ordered Sn0.25Si0.25Ge0.5 [No. 156]
functional: PET-OMAD-S (machine-learned potential)
ΔE_f: 0.1 eV/atom

lithium aluminum disulfide (LiAlS2) [No. 156]
functional: DFT-r2SCAN
V/N: 20 Å^3/atom

LiCuClBr [Pm], 2 + 2 superlattice
functional: rSCAN
remark: doubtful: it includes the strain energy of another functional's geometry
ΔE_f: -1.2 eV/atom

TaSe2, sheet, two layers, turned 180°, Se over a hollow
functional: PBE+D3(BJ)
unit-cell edge length a: 3.431 Å
⟨d_NN⟩: 2.597 Å
height difference Δz between the highest and lowest atoms: 9.570 Å
vertical separation of the two layer centers: 6.199 Å

PbSb2Te4, 2D slab, bilayer, parallel stacking, Te over Sb
functional: HSEsol
calculated lowest direct bandgap: 0.738 eV

HfSi2C3 [No. 186]
functional: DFT-r2SCAN
remark: doubtful
ΔE_f: -0.2 eV/atom

ordered Mo0.5W0.5GeSi [No. 99], superlattice, 1/1 stacking
functional: AM05
remark: doubtful: it includes the strain energy of another functional's geometry
ΔE_f: -0.3 eV/atom

CoPdNi2Ge2Si2 [No. 6], superlattice, 1/1 stacking
functional: vdW-DF-C09
DOS within ~0.4 eV of E_F: 0.322 states/eV per atom

HfCoNi [Imma], 1 + 1 superlattice
functional: DFT-PBE
DOS within ~0.4 eV of E_F: 1.067 states/eV per atom
spin polarization near the Fermi level: -19.90 %

cadmium chloride (CdCl2), 2D slab, bilayer, parallel stacking, Cl over Cd
functional: r2SCAN+D3(BJ)
valence band maximum below the vacuum level: 8.3 eV

La2PbSn5 [No. 47]
functional: DFT-PBE
remark: doubtful: it includes the strain energy of another functional's geometry
ΔE_f: -0.5 eV/atom

tin disulfide (SnS2), 2D slab, parallel bilayer, S-on-S stacking
functional: r2SCAN+D3(BJ)
valence band maximum below the vacuum level: 7.1 eV

In3GaTe2Se2 [P3m1]
functional: r2SCAN+D3(BJ)
ΔE_f: -0.5 eV/atom

ordered W0.5Mo0.5Co3 [No. 187]
functional: revPBE
remark: doubtful: it includes the strain energy of another functional's geometry
ΔE_f: 0.0 eV/atom

AuNiPdIn [No. 156]
functional: DFT-PBEsol
ρ: 12.51 g/cm³
⟨d_NN⟩: 2.644 Å
unit-cell edge length a: 2.925 Å
length of lattice vector c: 8.543 Å
average distance d_avg from In to the 3 nearest atoms: 2.590 Å

TaNbSi2C4 [P3m1], 2 + 2 superlattice
functional: WC
DOS within ~0.4 eV of E_F: 0.374 states/eV per atom

Mg3Zn3SSe5 [No. 8], superlattice, 1/1 stacking
functional: DFT-PBEsol
average electron effective mass: 0.14 m_0

TiW2VC2 [No. 6]
functional: optB88-vdW
DOS within ~0.4 eV of E_F: 0.451 states/eV per atom

TiWCo4Al2 [No. 123], superlattice, 1/1 stacking
functional: rSCAN
remark: doubtful: it includes the strain energy of another functional's geometry
ΔE_f: -0.3 eV/atom

ordered TaGe0.25Si1.75 [No. 44]
functional: DFT-PBEsol
ΔE_f: -0.5 eV/atom

Fe2Pt4CuNi [No. 123], superlattice, 1/1 stacking
functional: DFT-PBE
remark: not the ground state
V/N: 14 Å^3/atom

HgZnSiSe2S2 [No. 81], superlattice, 2/2 stacking
functional: PBE+D3(BJ)+U
average electron effective mass: 0.19 m_0

AgNi2Sn [No. 25]
functional: DFT-PBE
DOS within ~0.4 eV of E_F: 0.647 states/eV per atom

CuIr [P4/mmm], 1 + 1 superlattice
functional: DFT-PBE
directionally averaged resistivity–mean free path product: 4.545 10⁻¹⁶ Ω m²
bulk resistivity × MFP, basal plane: 4.097 10⁻¹⁶ Ω m²
ρ_0 × λ (∥ c): 5.818 10⁻¹⁶ Ω m²
ν (Hill average): 0.357
polycrystalline P-wave velocity: 4.528 km s⁻¹
aggregate shear-wave velocity V_S: 2.136 km s⁻¹

ordered In0.75Al0.25P [No. 38]
functional: r2SCAN+D4
harmonic mean of the directional hole effective masses: 0.216 m_0

ordered CsVI1.5Br1.5 [No. 187], superlattice, 1/1 stacking
functional: DFT-r2SCAN
remark: doubtful
harmonic mean of the directional hole effective masses: 3.644 m_0

CoRhNi2Cu2 [No. 25], superlattice, 2/2 stacking
functional: PET-OMat-S (machine-learned potential)
ΔE_f: 0.1 eV/atom

MnNiSi [P63/mmc]
functional: DFT (LDA)
net magnetic moment μ: 0.7 μB/atom
lab value: MnNiSi (phase not stated): saturation moment per atom 0.837 μB (4.2 K, at 21.6 kOe)

ZrNbC2 [P4/mmm]
functional: PET-OMAD-S (machine-learned potential)
ΔE_f: -0.8 eV/atom

VAsBr, 2D slab
functional: DFT-HSE06
largest local magnetic moment (spin contribution): 1.204 Bohr magnetons

D0a MoNi3
functional: SCAN
DOS within ~0.4 eV of E_F: 0.722 states/eV per atom

LuSbPNF2 [No. 6], superlattice, 2/2 stacking
functional: DFT-PBE
V/N: 18 Å^3/atom